Calculated properties

Formula  Space group  Case  Theory  Remark  Result
ZnInGaO4  R3m  Au on In's site, ordered model, neutral, 1e20 defects/cm³, 300 K, relaxation-time approximation  r2SCAN + T-matrix and Boltzmann transport  this method missed its lab check; the real, disordered material conducts heat much less well  frequency below which phonons carry 50% of the heat 1.6 THz; MFP below which phonons contribute 50% of the lattice thermal conductivity 200 nm
silicon on the aluminum site near the interface of a-Al2O3 on a-InGaZn4O7  -  d = 0.8 Å from interface 1 into a-Al2O3, local coordination 4 × O  TASK  one site in one model; shallow levels aren't counted  stable defect charge from VBM to CBM of amorphous InGaZn4O7 1 e
SiHCH3* dissociation into SiCH3* + H* on ScSi(010) (Sc/Si termination, c < a < b setting)  -  -  rev-vdW-DF2  this method missed its lab check  activation barrier relative to the adsorbed reactant 0.44 eV
surface dissociation step CoH(PF3)2* + * → Co(PF3)2* + H* on Co/Si-terminated CoSi2(110)  -  -  rev-vdW-DF2  this method puts whole depositions too far uphill  reaction energy with each species adsorbed separately 0.08 eV
distorted, bare (100) slab of cubic TaN  -  C atom (bonded to 3 H and N; one of 4 alike) of intact adsorbed Hf(NEtMe)4, coverage = 0.65/nm2  r2SCAN ΔSCF on r2SCAN+rVV10 geometries  not checked against measurements; the thin slab distorts; the surface is metastable, as it has a lower form; the slab is probably too thin, so it may be 0.4 eV off  initial-state part of the C 1s shift (relative to C bonded to 3 H and N in gaseous Hf(NEtMe)4, a mean over 4 such atoms, after adding the adsorbate-free surface's work function) 1.00 eV
diamond cubic elemental silicon  #227  substitutional Sn atom next to the Li interstitial, charge +1, C2v symmetry, atom: the defect's Li, with 9 Si and 1 Sn as neighbours  PBEsol at r2SCAN's lattice  -  Einstein frequency along the stiffest axis (all other atoms fixed, 64-site supercell, single k-point) 398 1/cm
amorphous Ga-Zn oxide (Ga:Zn = 1:5)  -  Zn atom (neighbours O at 1.86 and 1.94 Å; H at 1.65 Å; nearest metal Ga at 2.68 Å; 1.58 Å from the defect) at an O vacancy holding one H (charge 0; as H on metal; the missing O was bonded to 1 Ga and 3 Zn; nearest metals Zn at 1.6 Å, Ga at 1.9 Å, Zn at 2.3 Å, Zn at 2.3 Å and Ga at 3.2 Å)  HSE06 on r2SCAN geometries  not checked against measurements; a learned potential made the glass; it may ionize in a larger cell; the isotropic part lacks core polarization; this form is never the stable one in HSE06  ⁶⁷Zn isotropic hyperfine parameter A_iso -35.5 MHz; ⁶⁷Zn HFC tensor principal value of least magnitude -28.2 MHz; intermediate-magnitude principal value of the ⁶⁷Zn hyperfine tensor -34.5 MHz; ⁶⁷Zn HFC tensor principal value of greatest magnitude -43.8 MHz
4H-carborundum  -  vanadium atom occupying a Si lattice site next to a Si vacancy, S = 1 defect in 4H, Q = -1, occupying Si_h and Si_k, ~Cs symmetry  PBEsol on HSE06 geometries  such values missed their lab check; not corrected for spin contamination; values under 150 MHz may be the supercell's  spin-spin contribution to the zero-field splitting D 1794 MHz; magnitude of the zero-field splitting parameter E (spin-spin contribution only) 99 MHz
a-Ga-Zn-O (cation ratio Ga:Zn = 1:1)  -  O atom (bonded to 2 Ga and 2 Zn; 3.24 Å from the defect) at an O vacancy holding one H (charge +1; as H on metal; the missing O was bonded to 2 Ga and 1 Zn; nearest metals Ga at 1.8 Å, Zn at 2.1 Å, Ga at 2.8 Å, Zn at 2.9 Å and Ga at 3.2 Å)  r²SCAN  not checked against measurements; a learned potential made the glass; without the cell's charged background, about 0.2 eV higher per unit of positive charge; with the core hole its sign may differ  initial-state ΔBE(O 1s) vs. the O mean in the defect-free film 0.82 eV; initial-state O 1s core-level binding energy shift relative to the same atom in the defect-free structure -0.24 eV
uncovered (0001) surface of the hexagonal phase of La2O3  -  ordered monolayer of the carboxylic acid C19H38O2 (R-COOH → RCOO* + H*, R = octadecyl, H* on a surface anion)  rev-vdW-DF2  not checked against measurements; a small difference, which magnifies errors; at one density or more, includes a rearrangement of the surface  incremental reaction energy per added molecule (2.99 → 3.74 nm⁻², negative if exothermic) -3.9 eV; incremental reaction energy per added molecule (3.74 → 4.99 nm⁻², negative if exothermic) -1.2 eV
amorphous multicomponent oxide with In, Ga and Zn cations in a mole ratio of 1:2:1  -  O atom (bonded to 1 In and 2 Ga; to 1 In, 2 Ga and 1 Zn without the defect; 2.66 Å from the defect) at an O vacancy holding one H (charge +1; as H on metal; the missing O was bonded to 2 In, 1 Ga and 1 Zn; nearest metals Zn at 2.0 Å, In at 2.2 Å, In at 2.3 Å, Ga at 2.5 Å and In at 3.3 Å)  r²SCAN  not checked against measurements; a learned potential made the glass; without the cell's charged background, about 0.2 eV higher per unit of positive charge; with the core hole its sign may differ  initial-state ΔBE(O 1s) vs. the O mean in the defect-free film 0.81 eV; initial-state O 1s core-level binding energy shift relative to the same atom in the defect-free structure 0.20 eV
ScF3(100) (5-fold-coordinated site)  -  reaction Sc* + 3 F* + Hdmae(g) → Sc vacancy + ScF2(dmae)(g) + HF(g) (dmae = 2-dimethylaminoethoxide) at a top Sc atom (originally bonded to 5 F), 1.62 nm² supercell  RPBE//r2SCAN+rVV10  r2SCAN+rVV10 missed its lab check on which materials etch; includes a rearrangement of the surface; the vacancy's form may be peculiar to r2SCAN+rVV10  total reaction energy per atom removed 4.50 eV
β-Si3N4(0001) with 6.0 NH2 and 6.0 NH per nm²  -  band of the antisymmetric Si-N stretch of N bonded to Hf and two Si (one mode per cell) at the reacting site before the step N-H* + N-HfCl3* → (N)2HfCl2* + HCl (earlier: HfCl4 binds at N-H and loses Cl as HCl), 1.5 nm² cell  rev-vdW-DF2  such values missed their lab check in r2SCAN+rVV10  ν̃_harm 1014 1/cm
the reaction Rh(MeCp)(chd)* → Rh(MeCp)* + chd* on Rh(211) precovered with 11.2 H per nm²  -  1.78 nm² cell, chd: 1,3-cyclohexadiene  RPBE//rev-vdW-DF2  DFT didn't follow the whole path; an earlier saddle may be higher; the clean surface's value is doubtful; it binds differently on the clean surface  transition-state energy relative to that on the clean surface, both referenced to the gas phase 1.90 eV
two-step (AB) thermal ALD of Mo on single-crystal Mo(111), A = Mo(C6H6)2, B = NH3  -  doses: 10 Pa for 2 s then 100 Pa for 10 s, with 5 s purges  a mean-field microkinetic model on r2SCAN+rVV10//rev-vdW-DF2 (worse than guessing on published processes)  this model missed its lab check; the model has no sink for the precursor's carbon, so any that stays limits growth; saturation is unsure, as dense layers rebuild the surface; no growth of Mo, with solid C favoured; that may be false, as this functional puts deposition too far uphill  net number of Mo atoms deposited per unit area per cycle at 200 °C 0.00 atoms/nm²; net number of Mo atoms deposited per unit area per cycle at 300 °C 0.00 atoms/nm²
otherwise bare β2(2×4)-reconstructed GaAs(001) surface  -  reaction PH3(g) + CH3* → PH2* + CH4(g) (exchange with a surface group; the molecule's H atom bonds to the surface group's C atom, and the rest of the molecule stays on the surface) at a surface Ga atom at the trench's edge, H adsorbed on a neighbouring As atom, 2.55 nm² slab cell  r2SCAN+rVV10  -  ZPE correction to the transition state energy, referenced to the separated reactants -0.01 eV